Formula & Space group & Functional & net magnetic moment μ [μB/atom] \\
\hline
BiCdO2I & Cmcm & r2SCAN+D4 & 0.0 \\
LaMg$_2$H$_7$ & P4$_1$2$_1$2 & r²SCAN & 0.0 \\
HgCdZn2Te4 & I-4 & r2SCAN+rVV10 & 0.0 \\
cubic double perovskite Sr$_2$CrSbO$_6$ & - & PBE & 0.0 \\